Simulation summary

Crystal	Symmetry	Case	Functional	Remark	Result
HfTaB4	P6/mmm	at the lattice parameters of HfZrB4	DFT (r2SCAN)	-	mean distance to the nearest neighbour 2.056 Å; mean distance from the Ta site to its 12 nearest neighbours 2.497 Å
Ba2TlAlO5	Imma	-	DFT (r2SCAN)	without LO-TO splitting	highest zone-center phonon 779 cm⁻¹
ZnWS4	C2/c	-	rVV10	-	bulk modulus 35 GPa
ZrGe	Fm-3m	-	DFT (r2SCAN)	-	elastic constant C44 31.61 GPa; Poisson's ratio (Hill average) 0.298; longitudinal speed of sound in a polycrystal 5.327 km/s; transverse speed of sound in a polycrystal 2.858 km/s; elastic Debye temperature 347.4 K
AuGaTe2	P1	-	HSE06+D3(BJ)	-	volume 26.9 Å³ per atom
Sn2GeSi5	Cmm2	-	DFT (r2SCAN)	-	lattice constant a 8.094 Å; lattice constant b 8.115 Å; lattice constant c 5.784 Å; density 3.938 g/cm³; mean distance to the nearest neighbour 2.447 Å
LaScF6	Fm-3m	-	BLYP	-	volume 21.5 Å³ per atom
BaHfIrAl	F-43m	-	hybrid DFT (HSE06)	-	electron effective mass 0.23 electron masses
V2Sn3S7Se3	P3m1	-	DFT (LDA)	doubtful: it includes the strain energy of another functional's geometry	formation energy -0.53 eV per atom
YAgS2	P-3m1	-	hybrid DFT (HSE06)	-	calculated band gap 2.44 eV
K2HgSnTe4	I-42m	-	PET-OMAD-S (machine-learned potential)	-	shear modulus (Hill average) 8.74 GPa; Young's modulus (Hill average) 22.73 GPa; elastic constant C11 35.31 GPa; elastic constant C12 15.21 GPa; elastic constant C13 6.25 GPa; elastic constant C33 44.06 GPa
SrN6	Fddd	under an applied pressure of 2.5 GPa	MN12-SX	-	calculated band gap 5.04 eV
Cs2AgBr	P4/mmm	-	rVV10	doubtful: it includes the strain energy of another functional's geometry	formation energy -1.04 eV per atom
LaCuOS	P4/nmm	-	DFT (r2SCAN)	-	lowest optical phonon at the zone centre (negative if imaginary) 62.53 cm⁻¹
RbSrSb	P4/nmm	-	DD-RSH-CAM	-	calculated band gap 2.00 eV
YNi4Ga	Cmmm	-	PET-OMat-S (machine-learned potential)	-	volume 14.1 Å³ per atom
Sc2GaAlN4	P4/mmm	at 2.5 GPa	DFT (r2SCAN)	-	volume 10.2 Å³ per atom
HfNb3O6	R-3	-	DFT-PBEsol	-	calculated smallest direct gap 1.209 eV
T2-MgAl2C2	-	-	RPA@r2SCAN	-	formation energy -0.26 eV per atom
Zn2Al	Cmmm	-	hybrid DFT (HSE06)	without LO-TO splitting	highest zone-center phonon 249 cm⁻¹
Ta2NbMo3	P4/mmm	-	LDA+SOC	-	density of states within about 0.2 eV of the Fermi level 0.602 states/eV per atom
InSbSSe2	P3m1	+3% shear, axes [11-20] and [1-100]	LAK	-	calculated band gap 0.91 eV
NaAcSbH	P-6m2	+2% uniaxial strain along [0001]	rVV10	-	lowest optical phonon at the zone centre (negative if imaginary) 57.26 cm⁻¹
FeCo2NiB2	Fmm2	-	DFT-PBEsol	-	density of states within about 0.4 eV of the Fermi level 0.972 states/eV per atom; spin polarisation near the Fermi level -46.56 %; largest spin moment on one atom 1.852 μB